When GaAgSiO₅ [P1] is calculated with r2SCAN, the cell volume per atom is 13.8 Å³/atom.
When Fe₅CuN₄ [P4̄m2] is calculated with r2SCAN, the theoretical density is 5.96 g/cm^3, the energy relative to competing phases is 56 meV atom⁻¹, the cohesive energy of the solid is 4.70 eV per atom and the total DOS at the Fermi energy is 0.29 per eV per atom.
We ran r2SCAN+rVV10 on BeLi₂GeO₄ [C222₁] and found that its bulk elastic modulus is 109 GPa.
When Mo₃GaN₅ [Cm] is calculated with r2SCAN, the cell volume per atom is 10.4 Å³/atom.
We ran r2SCAN+rVV10 on the K₃BSe₃ (0 1 0) surface [P2₁/m] and found that its E_surf is 0.29 J/m².
We ran r2SCAN on PdCu₂GeO₅ [P6₃/mmc] and found that its theoretical density is 6.49 g/cm^3, its energy relative to competing phases is 273 meV atom⁻¹, its cohesive energy of the solid is 4.15 eV per atom and its total DOS at the Fermi energy is 0.37 per eV per atom.
We ran r2SCAN+rVV10 on Mg2WSe4 [C2/m] and found that its enthalpy of formation is -0.81 eV per atom.
We ran r2SCAN+rVV10 on YSbSe₄ [P2₁/m] and found that its computed band-gap energy is 0.69 eV.
We ran r2SCAN on Al₂HfNd [P2₁/m] and found that its theoretical density is 7.18 g/cm^3, its energy relative to competing phases is 69 meV atom⁻¹ and its total DOS at the Fermi energy is 0.54 per eV per atom.
When Bi₅LaO₉ [Cm] is calculated with HSE06, the computed minimum direct band gap is 2.13 eV.
When Ge7O23H18 [R3] is calculated with HSE06+D3, the computed minimum direct band gap is 5.57 eV, the theoretical density is 3.18 g/cm^3 and the energy relative to competing phases is 82 meV atom⁻¹.
When the Cu₂Mn (1 0 3) surface [I4/mmm] is calculated with r2SCAN, the E_surf is 1.78 J/m².
When Sc₂SbS₅ [P1̄] is calculated with r2SCAN+rVV10, the enthalpy of formation is -1.37 eV per atom.
When the IrBaGe₃ (1 0 0) surface [I4mm] is calculated with r2SCAN, the E_surf is 0.86 J/m².
When Pd₂FeNa [P4/mmm] is calculated with r2SCAN, the highest magnetic moment on any atom is 3.44 Bohr magnetons, the magnetization is 0.00 T, the magnitude of the spin polarisation P at the Fermi energy is 0.00 % and the energy of the lowest non-ferromagnetic order relative to the ferromagnetic state is -29 meV per magnetic atom.
When FeMn [Pnma] is calculated with PBEsol, the modulus of rigidity is 188 GPa and the elastic modulus (E) is 471 GPa.